Sr3YFeO6 [R-3c] was studied in DFT-HSE06, where its sizes of the largest moments within atomic spheres (Fe) equals 4.01 μB and its sizes of the largest moments within atomic spheres (O) equals 0.11 μB.